Computed values

## anosovite-type Ta3N5, potassium substitutional on tantalum (K_Ta), 8f Wyckoff site, 6 N neighbours, mean distance 2.09 Å
r2SCAN results
number of unpaired electrons per defect of charge +4: 0.0
number of unpaired electrons per defect of charge +3: 1
number of unpaired electrons per defect of charge +2: 0.0
number of unpaired electrons per defect of charge -2: 0.0
m_loc(K), q = +3, PAW-sphere projection: 0.00 μ_B

## ordered Mg0.75Cd0.25Te (P-43m, No. 215), silicon substitutional on tellurium (Si_Te), ordered phase of the alloy
r²SCAN+rVV10 results
remark: the spin is unsure
number of unpaired electrons per defect of charge +4: 0.0
number of unpaired electrons per defect of charge +2: 0.0
number of unpaired electrons per defect of charge 0: 2
number of unpaired electrons per defect of charge -1: 1
number of unpaired electrons per defect of charge -2: 0.0
m_loc(Si), q = 0, PAW-sphere projection: 0.41 μ_B

## YAG (Y3Al5O12), silver substitutional on aluminum (Ag_Al), site 16a, first coordination shell 6 × O, average site–O distance 1.92 Å
r2SCAN results
remark: the spin is unsure
number of unpaired electrons per defect of charge +2: 0.0
number of unpaired electrons per defect of charge +1: 1
number of unpaired electrons per defect of charge 0: 2
number of unpaired electrons per defect of charge -1: 1
number of unpaired electrons per defect of charge -2: 0.0
m_loc(Ag), q = +1, PAW-sphere projection: 0.34 μ_B

## cubic CaF2, bismuth substitutional on calcium (Bi_Ca)
r2SCAN results
number of unpaired electrons per defect of charge +3: 0.0
number of unpaired electrons per defect of charge +2: 1
number of unpaired electrons per defect of charge +1: 0.0
number of unpaired electrons per defect of charge -1: 0.0
number of unpaired electrons per defect of charge -2: 1
number of unpaired electrons per defect of charge -3: 0.0

## hafnon (HfSiO4), cobalt interstitial (Co_i)
r2SCAN results
remark: a lower state may be missing
number of unpaired electrons per defect of charge +3: 0.0
number of unpaired electrons per defect of charge +1: 2
number of unpaired electrons per defect of charge 0: 1
number of unpaired electrons per defect of charge -1: 0.0
number of unpaired electrons per defect of charge -3: 0.0
m_loc(Co), q = +1, PAW-sphere projection: 1.88 μ_B

## ordered Hf0.5Zr0.5O2 (Cmmm, No. 65), indium substitutional on zirconium (In_Zr)
r2SCAN results
number of unpaired electrons per defect of charge +1: 0.0

## zinc-blende ZnS (F-43m, No. 216), rhodium substitutional on zinc (Rh_Zn)
r2SCAN results
remark: the spin is unsure
number of unpaired electrons per defect of charge +2: 1
number of unpaired electrons per defect of charge +1: 2
number of unpaired electrons per defect of charge 0: 3
number of unpaired electrons per defect of charge -1: 2
m_loc(Rh), q = +2, PAW-sphere projection: 0.60 μ_B
m_loc(Rh), q = +1, PAW-sphere projection: 1.26 μ_B

## rhombohedral LaAlO3 (R-3c, No. 167), nickel interstitial (Ni_i)
r2SCAN results
remark: a lower state may be missing
number of unpaired electrons per defect of charge +3: 1
number of unpaired electrons per defect of charge +2: 0.0
number of unpaired electrons per defect of charge +1: 1
number of unpaired electrons per defect of charge 0: 0.0
m_loc(Ni), q = +3, PAW-sphere projection: 0.28 μ_B
m_loc(Ni), q = +1, PAW-sphere projection: 0.80 μ_B

## ordered GeSe0.75S0.25 (P-1, No. 2), antimony substitutional on sulfur (Sb_S), ordered phase of the alloy
r²SCAN+rVV10 results
number of unpaired electrons per defect of charge 0: 1
number of unpaired electrons per defect of charge -1: 0.0
m_loc(Sb), q = 0, PAW-sphere projection: 0.14 μ_B

## ordered In0.25Al0.75P (P-43m, No. 215), sodium substitutional on aluminum (Na_Al), ordered phase of the alloy
r2SCAN results
remark: the spin is unsure
number of unpaired electrons per defect of charge +1: 3
number of unpaired electrons per defect of charge 0: 2
number of unpaired electrons per defect of charge -1: 1
number of unpaired electrons per defect of charge -2: 0.0
m_loc(Na), q = +1, PAW-sphere projection: 0.02 μ_B
m_loc(Na), q = 0, PAW-sphere projection: 0.01 μ_B

## cubic Sc2O3, platinum substitutional on scandium (Pt_Sc), substitutional on Wyckoff letter d (multiplicity 24), surrounded by 6 oxygen atoms averaging 2.12 Å away
r2SCAN results
remark: the spin is unsure
number of unpaired electrons per defect of charge +2: 1
number of unpaired electrons per defect of charge +1: 0.0
number of unpaired electrons per defect of charge 0: 1
number of unpaired electrons per defect of charge -1: 0.0
number of unpaired electrons per defect of charge -3: 0.0
m_loc(Pt), q = +2, PAW-sphere projection: 0.42 μ_B

## ordered Mg0.5Zn0.5Se (P-4m2, No. 115), germanium substitutional on selenium (Ge_Se), ordered phase of the alloy
r²SCAN+rVV10 results
remark: the spin is unsure
number of unpaired electrons per defect of charge +2: 0.0
number of unpaired electrons per defect of charge -1: 1

## trigonal LiNbO3, iridium substitutional on niobium (Ir_Nb)
r2SCAN results
remark: the spin is unsure
number of unpaired electrons per defect of charge +4: 0.0
number of unpaired electrons per defect of charge +3: 1
number of unpaired electrons per defect of charge +2: 2
number of unpaired electrons per defect of charge +1: 3
number of unpaired electrons per defect of charge 0: 2
number of unpaired electrons per defect of charge -1: 1

## rutile GeO2, niobium substitutional on germanium (Nb_Ge)
r2SCAN results
remark: the spin is unsure
number of unpaired electrons per defect of charge +1: 0.0
number of unpaired electrons per defect of charge 0: 1

## ordered Ga0.5Al0.5Sb (P-4m2, No. 115), bismuth substitutional on gallium (Bi_Ga), ordered phase of the alloy
r²SCAN+rVV10 results
number of unpaired electrons per defect of charge +2: 0.0
number of unpaired electrons per defect of charge +1: 1
number of unpaired electrons per defect of charge 0: 0.0
m_loc(Bi), q = +1, PAW-sphere projection: -0.03 μ_B

## bixbyite La2O3, tantalum substitutional on lanthanum (Ta_La), substitutional on Wyckoff letter d (multiplicity 24), surrounded by 6 oxygen atoms averaging 2.45 Å away
r2SCAN results
remark: the spin is unsure
number of unpaired electrons per defect of charge +1: 1

## CuAu-ordered Ga0.5Al0.5As (P-4m2, No. 115), nickel interstitial (Ni_i), ordered phase of the alloy
r2SCAN results
remark: a lower state may be missing
number of unpaired electrons per defect of charge +1: 1
number of unpaired electrons per defect of charge 0: 0.0
m_loc(Ni), q = +1, PAW-sphere projection: 0.49 μ_B

## zircon (ZrSiO4), boron substitutional on silicon (B_Si)
r2SCAN results
number of unpaired electrons per defect of charge +1: 0.0
number of unpaired electrons per defect of charge 0: 1
number of unpaired electrons per defect of charge -1: 0.0

## Si2CN4 (Aea2, No. 41), lanthanum substitutional on silicon (La_Si)
r2SCAN results
number of unpaired electrons per defect of charge +3: 0.0
number of unpaired electrons per defect of charge 0: 1
number of unpaired electrons per defect of charge -1: 0.0

## ordered Sc0.125Al0.875N (Cm, No. 8), lead substitutional on scandium (Pb_Sc), ordered phase of the alloy
r2SCAN results
number of unpaired electrons per defect of charge +1: 0.0
number of unpaired electrons per defect of charge 0: 1
number of unpaired electrons per defect of charge -1: 0.0
m_loc(Pb), q = 0, PAW-sphere projection: 0.15 μ_B

## tetragonal BaTiO3 (P4mm, No. 99), vanadium substitutional on barium
r2SCAN results
remark: the perfect host is probably unstable at 0 K
number of unpaired electrons per defect of charge +3: 0.0
number of unpaired electrons per defect of charge +1: 2
number of unpaired electrons per defect of charge 0: 3
m_loc(V), q = +1, PAW-sphere projection: 1.82 μ_B
m_loc(V), q = 0, PAW-sphere projection: 2.53 μ_B

## Dy2O3 (Ia-3, No. 206), titanium interstitial (Ti_i)
r2SCAN results
remark: the spin is unsure; a lower state may be missing; 4f moments left out
number of unpaired electrons per defect of charge +4: 0.0
number of unpaired electrons per defect of charge +3: 1
number of unpaired electrons per defect of charge +2: 2
number of unpaired electrons per defect of charge +1: 3
number of unpaired electrons per defect of charge 0: 2
m_loc(Ti), q = +3, PAW-sphere projection: 0.79 μ_B

## ceria (CeO2) (Fm-3m, No. 225), silver interstitial (Ag_i)
r2SCAN results
remark: the spin is unsure; a lower state may be missing
number of unpaired electrons per defect of charge +2: 1
number of unpaired electrons per defect of charge +1: 0.0
m_loc(Ag), q = +2, PAW-sphere projection: 0.30 μ_B

## MgAl2O4 spinel (Fd-3m), Ba on Al's site
r2SCAN results
number of unpaired electrons per defect of charge 0: 1
number of unpaired electrons per defect of charge -1: 0.0